{"compound": "NbO2", "space_group": "Cmcm", "method": "r2SCAN", "mean density of states in a window of roughly ±0.4 eV centred on EF [states/eV per atom]": 0.420}
{"compound": "Ge2BiGaTe5", "space_group": "R3m", "method": "r2SCAN+rVV10", "mean density of states in a window of roughly ±0.4 eV centred on EF [states/eV per atom]": 0.310}
{"compound": "ordered W0.75Mo0.25", "space_group": "C2/m", "system": "neutral missing Mo atom, cell size N_atoms = 32", "method": "PBEsol", "mean density of states in a window of roughly ±0.4 eV centred on EF [states/eV per atom]": 0.525}
{"compound": "SrPd3Au2", "space_group": "P6/mmm", "method": "r2SCAN+rVV10", "mean density of states in a window of roughly ±0.4 eV centred on EF [states/eV per atom]": 0.528}
{"compound": "Ca3PdAg2", "space_group": "P4/mmm", "method": "PBEsol", "mean density of states in a window of roughly ±0.4 eV centred on EF [states/eV per atom]": 0.551}
{"compound": "Heusler NbCo2Al", "space_group": "Fm-3m", "system": "substitutional Na impurity at the Nb site, 1 in every 8 substituted", "method": "r2SCAN", "mean density of states in a window of roughly ±0.4 eV centred on EF [states/eV per atom]": 0.360, "degree of spin polarisation around EF [%]": 66.72, "total spin magnetic moment of the cell [Bohr magnetons]": 12, "maximum atom-resolved spin moment [Bohr magnetons]": 1.056}
{"compound": "SrCu2O3", "space_group": "Cmmm", "system": "substitutional Bi impurity at the Cu site, 1 in every 12 substituted", "method": "HSEsol", "mean density of states in a window of roughly ±0.4 eV centred on EF [states/eV per atom]": 0.225}
{"compound": "TaWS3Te", "space_group": "P1", "system": "neutral W antisite on the S site (site 5 of 6), cell size N_atoms = 24", "method": "LDA", "mean density of states in a window of roughly ±0.4 eV centred on EF [states/eV per atom]": 0.338}
{"compound": "CrRh3", "space_group": "Pm-3m", "system": "substitutional Fe impurity at the Cr site, 1 in every 8 substituted", "method": "HSE06", "mean density of states in a window of roughly ±0.4 eV centred on EF [states/eV per atom]": 0.727, "degree of spin polarisation around EF [%]": 18.73, "total spin magnetic moment of the cell [Bohr magnetons]": 18.95, "maximum atom-resolved spin moment [Bohr magnetons]": 3.846}
{"compound": "BaCoSi", "space_group": "P4/nmm", "system": "neutral missing Ba atom, cell size N_atoms = 24", "method": "r2SCAN", "mean density of states in a window of roughly ±0.4 eV centred on EF [states/eV per atom]": 0.599, "degree of spin polarisation around EF [%]": -0.73, "maximum atom-resolved spin moment [Bohr magnetons]": 0.079}
{"compound": "TiMo2RuN4", "space_group": "P-3m1", "system": "substitutional S impurity at the N site (next to 3 Mo and 3 Ru), 1 in every 16 substituted", "method": "HSE06", "mean density of states in a window of roughly ±0.4 eV centred on EF [states/eV per atom]": 0.363}
{"compound": "Mg5Sc6Al", "space_group": "Cmmm", "system": "neutral missing Sc atom (next to 2 Al, 6 Mg and 6 Sc), cell size N_atoms = 36", "method": "HSE12s", "mean density of states in a window of roughly ±0.4 eV centred on EF [states/eV per atom]": 0.747}
{"compound": "TaNbAs2Se2", "space_group": "C2/c", "method": "r2SCAN", "mean density of states in a window of roughly ±0.4 eV centred on EF [states/eV per atom]": 0.514}
{"compound": "Ba3Ta2O7", "space_group": "I4/mmm", "system": "substitutional Y impurity at the Ta site, 1 in every 4 substituted", "method": "SOGGA", "mean density of states in a window of roughly ±0.4 eV centred on EF [states/eV per atom]": 0.248}
{"compound": "HfZrMoN3", "space_group": "P6_3mc", "system": "substitutional Sn impurity at the Mo site, 1 in every 8 substituted", "method": "vdW-DF", "mean density of states in a window of roughly ±0.4 eV centred on EF [states/eV per atom]": 0.460}
{"compound": "RuO2", "space_group": "P42/mnm", "system": "Si substituting for O, 1 in 16", "method": "BEEF-vdW", "mean density of states in a window of roughly ±0.4 eV centred on EF [states/eV per atom]": 0.687}
{"compound": "Ta3Nb3Pt2", "space_group": "R32", "method": "LDA", "mean density of states in a window of roughly ±0.4 eV centred on EF [states/eV per atom]": 1.041}
{"compound": "Ti2TaSi6", "space_group": "C222", "method": "r2SCAN+SOC", "mean density of states in a window of roughly ±0.4 eV centred on EF [states/eV per atom]": 0.293}
{"compound": "BaIr2BP", "space_group": "I4mm", "system": "Al substituting for B, 1 in 5", "method": "PBEsol", "mean density of states in a window of roughly ±0.4 eV centred on EF [states/eV per atom]": 0.286}
{"compound": "Sr2NiTaO6", "space_group": "I4/m", "system": "neutral missing Ni atom, cell size N_atoms = 40", "method": "r2SCAN", "mean density of states in a window of roughly ±0.4 eV centred on EF [states/eV per atom]": 0.139, "total spin magnetic moment of the cell [Bohr magnetons]": 0.000, "maximum atom-resolved spin moment [Bohr magnetons]": 0.567}
{"compound": "LaScNi4", "space_group": "F-43m", "system": "neutral missing La atom, cell size N_atoms = 24", "method": "LDA", "mean density of states in a window of roughly ±0.4 eV centred on EF [states/eV per atom]": 0.849}
{"compound": "AlB2-type tantalum diboride", "space_group": "P6/mmm", "system": "substitutional Ca impurity at the Ta site, 1 in every 24 substituted", "method": "r2SCAN", "mean density of states in a window of roughly ±0.4 eV centred on EF [states/eV per atom]": 0.282}
{"compound": "L12 VIr3", "system": "substitutional Ti impurity at the vanadium site, 1 in every 8 substituted", "method": "r2SCAN", "mean density of states in a window of roughly ±0.4 eV centred on EF [states/eV per atom]": 0.547}
{"compound": "YUO4", "space_group": "I4_1/amd", "method": "PBEsol+SOC", "remark": "doubtful", "mean density of states in a window of roughly ±0.4 eV centred on EF [states/eV per atom]": 0.780, "maximum atom-resolved spin moment [Bohr magnetons]": 0.653, "maximum absolute site-resolved orbital moment m_orb [Bohr magnetons]": 0.937}